First-principles data

Calculations on tetragonal Pb<sub>6</sub>SnSe<sub>7</sub> [I4/mmm] with MACE-MPA-0 (machine-learned potential) yield an E<sub>form</sub> of -0.55 eV per atom.
Calculations on orthorhombic HfSn<sub>3</sub>Se<sub>8</sub> [Pmmm] with DFT-PBEsol yield an E<sub>form</sub> of -0.38 eV per atom.
With PET-MAD-S 1.6 (machine-learned potential), we obtain for trigonal ZrTa<sub>5</sub>CN<sub>5</sub> [P3m1] an E<sub>form</sub> of -1.26 eV per atom.
With PBE+D3(BJ), we obtain for MoPtS4 [P-6m2] an E<sub>form</sub> of -0.39 eV per atom.
With PET-MAD-S 1.6 (machine-learned potential), we obtain for 10H-ZnS [P63mc] an E<sub>form</sub> of -1.02 eV per atom. When ZnS (phase not stated) is measured, the formation enthalpy is -205.6 kJ/mol (298 K).
With PBE+U, we obtain for monoclinic BaYNiF<sub>7</sub> [C2/c] an E<sub>form</sub> of -3.69 eV per atom.
Calculations on monoclinic TiNb<sub>2</sub>N<sub>3</sub> [C2/m] with DFT-r2SCAN (remark: doubtful: it includes the strain energy of another functional's geometry) yield an E<sub>form</sub> of -1.40 eV per atom.
With SevenNet-0 (machine-learned potential), we obtain for monoclinic TaNbRe<sub>2</sub> [C2/m] an E<sub>form</sub> of -0.19 eV per atom.
Calculations on rhombohedral ZrGeO<sub>4</sub> [R-3m] with MACE-MPA-0 (machine-learned potential) (remark: doubtful: it relaxed to a cell whose proportions differ from the given one's by over 8%) yield an E<sub>form</sub> of -2.31 eV per atom.
With MACE-MPA-0 (machine-learned potential), we obtain for tetragonal ZrMoRu<sub>2</sub>N<sub>2</sub> [P4mm] an E<sub>form</sub> of 0.18 eV per atom.
Calculations on a 2D form of AsSbSeTe<sub>2</sub> with LAK yield an E<sub>form</sub> of 0.02 eV per atom.
With DFT-PBEsol, we obtain for tetragonal RbFeBr<sub>4</sub> [P4/mmm] an E<sub>form</sub> of -0.93 eV per atom.
Calculations on Hf2ZrTiO8 [P1] with SevenNet-0 (machine-learned potential) yield an E<sub>form</sub> of -3.39 eV per atom.
With PET-OMat-S (machine-learned potential), we obtain for orthorhombic Co<sub>4</sub>Pd<sub>3</sub>Ni [Amm2] an E<sub>form</sub> of 0.06 eV per atom.
Calculations on cubic In<sub>2</sub>NiSn [Fm-3m] with PET-OMat-S (machine-learned potential) yield an E<sub>form</sub> of 0.30 eV per atom.
Calculations on monoclinic In<sub>4</sub>Al<sub>2</sub>B<sub>2</sub>Sb<sub>3</sub>As<sub>5</sub> [Pm] with DFT-PBE (remark: doubtful: it includes the strain energy of another functional's geometry) yield an E<sub>form</sub> of 0.02 eV per atom.
With DFT-PBE, we obtain for orthorhombic TiSn<sub>3</sub>O<sub>8</sub> [C222] an E<sub>form</sub> of -1.94 eV per atom.
Calculations on Ag3CuIn8 [C222] with DFT-r2SCAN yield an E<sub>form</sub> of -0.03 eV per atom.
With DFT-PBE, we obtain for orthorhombic HoNiSn [Pnma] an E<sub>form</sub> of -0.67 eV per atom.
With DFT-r2SCAN, we obtain for SnGe3C4 [C2/m] an E<sub>form</sub> of 0.59 eV per atom.
Calculations on rhombohedral CdPbP<sub>2</sub> [R3m] with PET-MAD-S 1.6 (machine-learned potential) yield an E<sub>form</sub> of 0.05 eV per atom.
With DFT-PBEsol, we obtain for L21 YAu<sub>2</sub>In an E<sub>form</sub> of -0.74 eV per atom.
With DFT-PBEsol, we obtain for cubic ScPtAgGa [F-43m] an E<sub>form</sub> of -0.59 eV per atom.
With DFT-PBEsol, we obtain for tetragonal Sr<sub>2</sub>HfTiO<sub>6</sub> [I4/m] an E<sub>form</sub> of -3.33 eV per atom.
With DFT (LDA), we obtain for rhombohedral SrLa [R-3m] an E<sub>form</sub> of 0.16 eV per atom.
Calculations on trigonal In<sub>6</sub>PAs<sub>3</sub>Sb<sub>2</sub> [P3m1] with PET-MAD-S 1.6 (machine-learned potential) yield an E<sub>form</sub> of -0.30 eV per atom.
Calculations on rhombohedral SnSiC<sub>2</sub> [R3m] with DFT-PBE yield an E<sub>form</sub> of 0.61 eV per atom.
Calculations on GeBiSbS4 [R3m] with DFT (LDA) yield an E<sub>form</sub> of -0.32 eV per atom.
With DFT-PBE, we obtain for tetragonal Ge<sub>2</sub>FeTaO<sub>6</sub> [P4/mmm] (remark: doubtful: it includes the strain energy of another functional's geometry) an E<sub>form</sub> of -1.49 eV per atom.
Calculations on rhombohedral HgRuPBi [R3m] with DFT-r2SCAN (remark: doubtful: it includes the strain energy of another functional's geometry) yield an E<sub>form</sub> of 0.10 eV per atom.
Calculations on a 2D form of Zr<sub>2</sub>Pt<sub>2</sub>Te<sub>3</sub>Se<sub>5</sub> with PET-OMat-S (machine-learned potential) yield an E<sub>form</sub> of -0.70 eV per atom.
Calculations on tetragonal Ag<sub>2</sub>SnPbI<sub>6</sub> [P4/m] with DFT-PBE yield an E<sub>form</sub> of -0.26 eV per atom.